Calculated properties

At the HSE06 level, orthorhombic ZnGePSb (space group I2_12_12_1, no. 24) (remark: doubtful: the step to a band edge, which was taken from another method's bands, may not hold here) shows a calculated smallest direct gap of 0.775 eV.